Q: What does LAK with a full core hole on r²SCAN geometries give for an O atom (neighbours Ga at 1.86 Å (which has 4 O), Ga at 1.95 Å (4 O), Zn at 2.05 Å (4 O), In at 2.26 Å (6 O)) in amorphous multicomponent oxide with In, Ga and Zn cations in a mole ratio of 4:1:1 (1 eV broadening applied, energies calibrated with the experimental ZnO peak, for defect-free quenched realization 7 after reorganising to a lower-energy structure) (remark: not checked against measurements; a learned potential made the glass)?
A: The O K-edge absorption cross section at the 1st of 2 peaks is 1.12 Mb and the peak absorption cross section at the oxygen K edge (2nd peak out of 2) is 1.21 Mb.